Computed values

With r²SCAN, we obtain for Ba2PtSn3 (Pmm2) a formation energy of -0.8 eV atom⁻¹.
Calculations on MoMnSi (P-62m) with r²SCAN yield an electronic DOS at the Fermi energy of 0.33 per eV per atom.
With r²SCAN, we obtain for BaSrAg3 (Cmcm) a principal EFG component V_zz at the Ba site of -0.89 ×10²¹ V/m², an EFG asymmetry (Ba) of 0.83, a magnitude of the Ba quadrupole coupling constant of 5.09 MHz, a highest nuclear quadrupole resonance frequency of barium of 2.82 MHz, a principal EFG component V_zz at the Sr site of -0.37 ×10²¹ V/m² and an EFG asymmetry (Sr) of 0.83.
With r²SCAN+U, we obtain for Sr₂CoF₆ (No. 14) an average partial charge on strontium by Bader partitioning of 1.73 e, an average partial charge on cobalt by Bader partitioning of 1.49 e and an average partial charge on fluorine by Bader partitioning of -0.83 e.
With r²SCAN, we obtain for Au₃Zn₂Ga₂ (No. 12) a width of the energy range where the principal components of Re ε differ in sign of 0.00 eV and an interband ε_2 averaged over 800–2500 nm of 43.
Calculations on Y₅PSe₅ (No. 12) with r²SCAN+rVV10 (remark: metallic, and in good metals electrons carry most of the heat) yield a bulk modulus divided by modulus of rigidity of 1.58, a longitudinal acoustic velocity of 5.04 km/s, a S-wave velocity V_S of 2.95 km/s, an average elastic wave velocity v_m of 3.27 km/s, a Debye temperature of 332 K and a minimal lattice thermal conductivity (k_min) of 0.71 W m-1 K-1.
Calculations on Ba₂AgAu₃ (No. 69) with r²SCAN yield a ħω_p of 3.93 eV, a Fermi-surface rms average of v_F of 7.64 ×10⁵ m/s, a ρλ of 25.1 ×10⁻¹⁶ Ω m², a lowest plasma frequency ω_p of 3.13 eV, a ħω_p (max) of 4.34 eV and a ρλ product along the best axis of 20.9 ×10⁻¹⁶ Ω m².
With r²SCAN, we obtain for La₂TiRh₄Si₃ (No. 115) (remark: metallic, and in good metals electrons carry most of the heat) a bulk modulus divided by modulus of rigidity of 2.74, a longitudinal acoustic velocity of 5.34 km/s, a S-wave velocity V_S of 2.65 km/s, an average elastic wave velocity v_m of 2.97 km/s, a Debye temperature of 338 K and a minimal lattice thermal conductivity (k_min) of 0.86 W m-1 K-1.
With r²SCAN, we obtain for Ir5Ga (Cmmm) a principal EFG component V_zz at the Ga site of 0.88 ×10²¹ V/m², an EFG asymmetry (Ga) of 0.63, a magnitude of the Ga quadrupole coupling constant of 3.65 MHz and a highest nuclear quadrupole resonance frequency of gallium of 1.95 MHz.
With r²SCAN, we obtain for Zr₃NiIr₂ZnAl₂ (No. 38) a density of states at the Fermi level with spin-orbit coupling of 0.55 per eV per atom and a cohesive energy including spin-orbit coupling of 5.57 eV atom⁻¹.
With r²SCAN+rVV10, we obtain for MnUSe₄ (No. 10) a principal EFG component V_zz at the Mn site of 0.43 ×10²¹ V/m², an EFG asymmetry (Mn) of 0.67, a magnitude of the Mn quadrupole coupling constant of 3.47 MHz and a highest nuclear quadrupole resonance frequency of manganese of 0.969 MHz.
With r²SCAN, we obtain for Zr₂IrP (No. 11) an electronic DOS at the Fermi energy of 0.60 per eV per atom.
With r²SCAN+rVV10, we obtain for C₁₃H₁₄Cl₂N₄OZn (No. 13) a second-order elastic constant C44 of 5.8 GPa, a second-order elastic constant C55 of 10.6 GPa, a second-order elastic constant C66 of 4.8 GPa, a second-order elastic constant C15 of -5.3 GPa, a second-order elastic constant C25 of 3.5 GPa and a second-order elastic constant C35 of 0.9 GPa.
With r²SCAN, we obtain for Sc₂RuAg (No. 123) a reflectivity (450 nm) of 42 %, a reflectivity (550 nm) of 43 %, a reflectivity (633 nm) of 53 % and a reflectivity (650 nm) of 54 %.
With r²SCAN, we obtain for Ca₂Pt (No. 225) a L* (CIELAB colour) of 88, a CIE 1976 a* coordinate of -11, a CIELAB yellow-blue coordinate b* of 9 and a C* value in CIELAB color space of 14.
Calculations on Nd₂V₂O₄(SeO₃)₄·H₂O (No. 15) with HSE (remark: 4f levels left out) yield a computed VBM–CBM gap of 3.4 eV.